Calculated properties

Crystal	Symmetry	System	Method	Remark	Result	experiment
yttrium aluminum carbide Y2AlC	R-3m, rhombohedral	-	DFT (PBEsol)	-	lowest zone-center optical phonon frequency (negative if imaginary) 131.3 cm-1	-
Nb2AlMo intermetallic	P4/mmm, tetragonal	-	DFT (PBEsol)	-	compression modulus 183 GPa	-
Sc3AlN4	Pm-3m	-0.75% uniaxial strain along [001]	B3LYP	-	calculated E_gap 1.9 eV	-
RuCu8	I4/mmm	at 9 GPa	DFT (PBEsol)	-	lowest zone-center optical phonon frequency (negative if imaginary) 155.1 cm-1	-
B4N2PAs	P3m1	+0.75% shear strain between [11-20] and [0001]	HSE03	doubtful	calculated E_gap 0.2 eV	-
Mg2Al3In3	C222	-	DFT (PBEsol)	-	average volume per atom 21 A^3/atom	-
rubidium rhodium sulfide RbRhS2	R-3m, rhombohedral	-	DFT (r2SCAN)	doubtful: two programs disagree under PBEsol	formation energy from the elements -0.9 eV per atom	-
L12 PtNi3	-	+1% biaxial strain in the (110) plane	DFT-LDA	-	net spin moment 0.5 μB per atom	unstrained PtNi3 (Cu3Au type (L1_2), ordered, Pm-3m): saturation moment per atom 0.38 μB (annealed, ordered; extrapolated to 0 K)